Simulation summary

tetragonal Ga4N3P (#121); DFT-r2SCAN; heat of formation: -0.5 eV/atom
cubic SnCoGd3 (#221); mBEEF; heat of formation: -0.3 eV/atom
tetragonal Ga4NP2Sb (#115); PBEsol+D3 (remark: doubtful: it includes the strain energy of another functional's geometry); heat of formation: -0.2 eV/atom
tetragonal SnZnCuIr (#119); optPBE-vdW; heat of formation: 0.0 eV/atom
rhombohedral PbMnO3 (#148); vdW-DF2 (remark: doubtful: it includes the strain energy of another functional's geometry); heat of formation: -1.8 eV/atom
La2RuSe (P4/mmm); mBEEF; heat of formation: -1.0 eV/atom
Cd2Si2AsN3 (C2); DFT-PBEsol; heat of formation: -0.4 eV/atom
hexagonal SnMoScN (#186); DFT-r2SCAN; heat of formation: -0.8 eV/atom
trigonal Sn2GeSSe5 (#156); DFT-r2SCAN (remark: doubtful: it includes the strain energy of another functional's geometry); heat of formation: -0.3 eV/atom
orthorhombic ZnHg3S2Se2 (#35); rSCAN (remark: doubtful: it includes the strain energy of another functional's geometry); heat of formation: -0.4 eV/atom
rhombohedral Hg4PbSeTe4 (#160); DFT (LDA) (remark: doubtful: it includes the strain energy of another functional's geometry); heat of formation: -0.1 eV/atom
Au4Cu (I4/mmm); DFT (LDA); heat of formation: 0.0 eV/atom
monoclinic Bi4Se4I3Cl (#8); r2SCAN+D3(BJ); heat of formation: -0.6 eV/atom
rhombohedral ZnPdSrBa (#160); DFT-r2SCAN; heat of formation: -0.5 eV/atom
tetragonal CdAu2I4 (#121); DFT-PBEsol; heat of formation: -0.3 eV/atom
orthorhombic Zn3TeS2 (#24); DFT-HSE06; heat of formation: -0.6 eV/atom
trigonal Cu2Ni2Ge (#164); SevenNet-0 (machine-learned potential); heat of formation: 0.0 eV/atom
monoclinic BiLaO4 (#15); DFT-r2SCAN; heat of formation: -2.2 eV/atom
rhombohedral NaSr2O2Br (#166); SevenNet-l3i5 (machine-learned potential); heat of formation: -2.2 eV/atom
rhombohedral FeMn3Hf2 (#166); SevenNet-l3i5 (machine-learned potential); heat of formation: -0.3 eV/atom
rhombohedral Al4InP4Sb (#160); BEEF-vdW; heat of formation: -0.4 eV/atom
cubic TaLiF6 (#225); RPA@r2SCAN; heat of formation: -3.3 eV/atom
rhombohedral W2Ti3Si2C7 (#160); DFT-r2SCAN; heat of formation: -0.1 eV/atom
monoclinic Sc2TeS2 (#9); DFT-HSE06; heat of formation: -1.8 eV/atom